1. SiO$_2$(101) (α-cristobalite, 4.9 Cl/nm²), etch step (*O)3SiCl + HCl(g) + H2O(g) → (*O)2SiCl2 + *OH + H2O(g) (HCl breaking the Si-O back bond, with H2O as the proton's relay), 1.63 nm² surface cell: rev-vdW-DF2//r2SCAN+rVV10 (remark: not checked against measurements) combined adsorption energy E$_{ads}$ of both molecules in the pre-reaction complex (negative if favourable) -0.59 eV, ΔE (separated reactants → separated products) 1.27 eV, energy of reaction for the most favourable site examined, with reactants and products at infinite separation 0.20 eV, reaction energy from separated reactants to adsorbed products 0.87 eV
2. β-Si$_3$N$_4$(0001) surface with 6.0 NH$_2$ groups and 6.0 NH groups per nm², etch step (*N)2ZrF2 + HF(g) + H2O(g) → (*N)ZrF3 + *NH + H2O(g) (HF breaking the Zr-N back bond, with H2O as the proton's relay; once the site has reacted with 1 HF; Zr in place of the reacting Si atom; the site also has a dative bond to *NH; the site also has a dative bond to *NH2), 1.50 nm² surface cell: r2SCAN+rVV10 (remark: not checked against measurements; a proton is already shared or passed in the adsorbed state) combined adsorption energy E$_{ads}$ of both molecules in the pre-reaction complex (negative if favourable) -1.60 eV
3. H-terminated Ge(110) (one H per surface Ge atom), etch step (*Ge)(*GeH)2Ge(OH) + H2O(g) + NH3(g) → (*Ge)(*GeH)Ge(OH)2 + *GeH2 + NH3(g) (H2O breaking the Ge-Ge chain bond, with NH3 as the proton's relay), 1.36 nm² surface cell: RPBE//r2SCAN+rVV10 (remark: not checked against measurements) combined adsorption energy E$_{ads}$ of both molecules in the pre-reaction complex (negative if favourable) -0.33 eV, ΔE (separated reactants → separated products) 1.57 eV, reaction energy from separated reactants to adsorbed products 1.60 eV, desorption energy E$_{des}$ of the volatile product -0.03 eV